Calculations on Ca₂Ni₃O₈ (space group C2/m, no. 12) with r²SCAN+U yield a bulk modulus of 147 GPa.

Calculations on WMoO6 (space group P1) with r²SCAN+U yield a bulk modulus of 41 GPa.

Calculations on As₃GeNaSi₂ (space group P6₃, no. 173) with r2SCAN meta-GGA yield a bulk modulus of 49 GPa.

Calculations on Sc2TaN3 (space group C2/m) with r2SCAN meta-GGA yield a bulk modulus of 259 GPa.